out-diffusion of boron at the (110) face of tantalum, boron at 1.6 atoms per nm², moving from its lowest energy minimum at depths of 2.15 to 4.3 Å to its lowest at depths up to 2.15 Å by rev-vdW-DF2 (remark: not checked against measurements) -> energy barrier for the entire pathway, neglecting zero-point vibrational energy 1.36 eV, barrier zero-point correction ΔZPE -0.04 eV, rate prefactor ν at 300 °C 9e+12 s⁻¹
gas-phase dissociative ionization e⁻ + SiEtCl2 → SiCl2⁺ + C2H5 + 2 e⁻ by B2GP-PLYP-D3(BJ)//ωB97X-D3(BJ) (remark: not checked against measurements) -> minimum energy thermochemically required for the reaction at 0 K 11.41 eV
amorphous In-Ga mixed oxide with a molar In-to-Ga ratio of 1:1, O atom (bonded to 3 In and 1 Ga; 2.71 Å from the defect) at interstitial H (charge -1; as H on metal; nearest metals In at 1.9 Å, In at 2.3 Å, In at 2.7 Å, In at 3.2 Å and Ga at 3.4 Å) by HSE06 on r2SCAN geometries (remark: such values missed their lab check; a learned potential made the glass; usually not the lowest form at this charge) -> C_Q (e²qQ/h) of ¹⁷O -2.29 MHz
amorphous Si3N4 with 4.3 NH2 and 4.3 NH per nm², reaction [C11H19O2]* + HfCp(NMe2)3 → NMe2* + [C11H19O2]Hf(C5H5)(NMe2)2 (HfCp(NMe2)3 = (cyclopentadienyl)tris(dimethylamido)hafnium) at a full inhibitor layer of 2,2,6,6-tetramethyl-3,5-heptanedione (enol) (bound by Hthd + NH2* → C11H19O2* + NH3; 1.7 per nm²), 1.16 nm² cell by rev-vdW-DF2//r2SCAN+rVV10 (remark: not checked against measurements; from a constrained structure, not a true saddle; its edge-sharing tetrahedra may be unusually reactive; one patch of a glass that a learned potential made; the slab has a lower form) -> energy of the transition state with respect to the separated reactants 7.04 eV, activation barrier relative to the adsorbed state 7.71 eV
Hf-substituted anatase TiO2 (5 Hf on Ti sites per 8 formula units), one quasirandom arrangement, vanishing stress tensor, sp. gr. P2, ideal anatase crystal axes labeled so that a ≤ b by LDA (remark: the same calculation in PBEsol on the r2SCAN+rVV10 structure missed its lab check) -> ε∞,aa 5.10, high-frequency dielectric constant along b 5.10, electronic (ion-clamped) permittivity along c 4.77
c-silicon, Zn on a lattice site complexed with Zn on a lattice site, spin-1/2 defect with charge +1, near-C_2h configuration by r2SCAN on HSE06 geometries (remark: probably depends on the cell's size; sensitive to the k-mesh) -> net spin magnetization summed over all Si sites 0.90 electrons, net spin magnetization summed over all Zn sites 0.10 electrons
HNEtMe adsorbed on hydroxylated monoclinic HfO2(-111), with 2.3 terminal OH and 2.3 bridging OH per nm², molecular adsorption, coverage 0.76 nm⁻² by HSE06-D3//r2SCAN+rVV10 (remark: not checked against measurements) -> adsorption energy, defined as E(adsorbate/surface) − E(surface) − E(free adsorbate) -1.55 eV
anatase titania, Y on the Ti site complexed with a H interstitial, ground-state configuration in each charge state by HSE06 (remark: not checked against measurements) -> algebraically smallest eigenvalue of Pij, the elastic dipole tensor, in the 0 charge state (positive if the crystal expands) 18.8 eV, median of the three elastic dipole tensor eigenvalues for the defect with charge 0 (positive when the crystal tends to expand) 21.4 eV, maximum eigenvalue of the elastic dipole tensor Pij for q = 0 (positive = expansive) 28.1 eV
a-InGaZnO (In:Ga:Zn = 2:1:2), Zn atom (bonded to 4 O at 1.95 to 1.99 Å), defect-free quenched configuration #1 by HSE06 on r2SCAN geometries (remark: such values missed their lab check; a learned potential made the glass) -> ⁶⁷Zn quadrupolar coupling constant C_Q -10.6 MHz
substitutional C at the Si site near the interface between SiO2 and the polar faces of 4H-SiC, 0.8 Å into the 4H-SiC from interface 1, the Si face, (0001), of 4H-SiC against SiO2, at a site bonded to 3 C + 1 O by HSE06 (remark: one site in one model; includes a wider rearrangement of the stack; this method missed its lab check) -> thermodynamic charge-state transition energy (+2/0) measured from the valence band top of 4H-SiC 0.50 eV, ε(+2/0) relative to the conduction band minimum of 4H-SiC, measured downward 2.64 eV, trap energy ET − EV for the +2/0 transition, with respect to the a-SiO2 valence band 2.67 eV, EC − Et (+2/0, a-SiO2) 4.80 eV
tetragonal SrTiO3(001) (clean, TiO2-terminated), etch step CF4(g) → CF2 (on 1 O) + 2 F (each on 1 Ti) (CF4 breaking its C-F bond), surface unit cell of 1.21 nm² by r2SCAN+rVV10 -> r(F-C) at the TS, bond broken 1.52 angstrom, lower bound on the imaginary frequency of the first-order saddle point 389 1/cm
Zr(CH3)2Cp adsorbed on Si-terminated ZrSi2(021) (axes c < a < b) by optB88-vdW//rev-vdW-DF2 (remark: the same calculation in rev-vdW-DF2 missed its lab check) -> ΔEf (vs. Zr(s), CH4(g), H2(g)) 4.22 eV
vacancy-compensated Be-doped Pca2₁ Hf0.5Zr0.5O2, Be on 6.25% of cation sites and vacancies on 3.12% of O sites, zero stress, one Hf15Zr15Be2O62 special quasirandom structure (SQS) by PBEsol -> direction-averaged clamped-strain static permittivity 24.5, εa at fixed strain (static, long axis) 20.6, static dielectric constant along b at fixed strain 25.5, static dielectric constant along the polar c axis at fixed strain 27.3
5-layer stack of WS2 in AbA BcB AbA BcB CaC stacking, stacking listed bottom to top, anions in uppercase by rev-vdW-DF2 (remark: not checked against measurements) -> in-plane lattice parameter a constrained to the monolayer value 3.170 angstrom, Eb per interface 22.54 meV Å⁻², out-of-plane potential difference (top minus bottom, in vacuum) -122.1 mV, out-of-plane polarization P_2D (positive upward) -1.081 pC/m
Mo (molybdenum) [Im-3m], Ti-H pair (Ti on Mo's site and interstitial H), 108-site supercell, pair separation 3.61 Å, 1 common host neighbor, H coordinated by 4 Mo by r2SCAN -> relaxation volume difference ΔΩ_rel (pair minus sum of isolated defects) 0.0 Å³, largest shift in position of any host atom 0.08 angstrom, partial charge on titanium from Bader analysis 1.21 e, shortest titanium-molybdenum distance 2.73 angstrom, Ti off-site displacement 0.00 angstrom, partial charge on hydrogen from Bader analysis -0.53 e
*CH3CHC(O)CHCCC → *CH2CHC(O)CHCCC + *H over Ir(211) by r2SCAN+rVV10//rev-vdW-DF2 (remark: not checked against measurements) -> reaction energy with each species adsorbed separately -0.69 eV